BeSiAs2 (Pna21) was studied in DFT-r2SCAN, where its net spin moment equals 0.00 Bohr magnetons per atom. PbTeI6 (P-31c) was studied in DFT-r2SCAN, where its atomic volume equals 46.0 Å3/atom. TcSmGe (P4/nmm, no. 129) was studied in DFT-r2SCAN (remark: 4f moments left out), where its largest atomic magnetic moment equals 0.63 μB, its magnetization equals 0.06 T, its Fermi-level spin polarization magnitude equals 31 % and its lowest energy among non-FM spin configurations, referenced to FM equals 13 meV per magnetic atom. Within DFT-HSE06, RaBON (R-3c) is found to have a calculated energy gap of 3.55 eV. Within DFT-r2SCAN, Zr2Sc6Mg3Te14Se2 (R3m, no. 160) is found to have a mass per unit volume of 4.85 g/cm³, an E_compound − E_competing phases of 30 meV atom⁻¹ and an E_coh per atom of 4.17 eV per atom. IrB (11-21) (P-6m2, no. 187) was studied in DFT-r2SCAN, where its vacuum work function equals 5.01 eV. Within r²SCAN+rVV10, Ag15Pd (P-6m2, no. 187) is found to have a crystal elongation from the Wulff construction of 1, a flatness of the minimum-surface-energy crystal shape of 1, a fraction of the Wulff shape covered by the predominant {hkl} family of 39 %, an area-weighted mean surface energy from the Wulff construction of 1.27 J m⁻², a formation energy of a 5 nm nanoparticle of 0.155 eV per atom and a sphericity of the equilibrium crystal shape of 0.95. Within DFT-r2SCAN, Y4MgW2O12 (C2/m) is found to have a mass per unit volume of 6.40 g/cm³ and an E_coh per atom of 6.81 eV per atom. Within r²SCAN+U, K2Ni2C6O15 (R-3c) is found to have a bulk modulus B of 40 GPa. Within r²SCAN+U, FeY2SbO7 (011) (Imma, no. 74) (remark: may be polar) is found to have a surface energy γ of 1.30 J m⁻². Within the Bethe-Salpeter equation (on r²SCAN's bands), LiSb3O8 (Immm, no. 71) is found to have an Eb^BSE (lowest singlet exciton) of 0.230 eV, an E(first non-dark singlet) − E(S1) of 230 meV and an exciton singlet–triplet splitting of 16.8 meV. YB3O6 (001) (P-1, no. 2) was studied in r²SCAN+rVV10, where its surface energy γ equals 0.51 J m⁻². Sn5O6 (P-1) was studied in DFT-HSE06, where its calculated min. direct gap equals 2.31 eV. MoW3V4O22 (P1, no. 1) was studied in r²SCAN+rVV10, where its atomic volume equals 12.7 Å3/atom. W6PoSe5S6 (C2/m, no. 12) was studied in r²SCAN+D4 (remark: with spin-orbit coupling), where its E_compound − E_competing phases equals 61 meV atom⁻¹. Ru2ThB2 (110) (Fddd, no. 70) was studied in DFT-r2SCAN, where its vacuum work function equals 4.40 eV.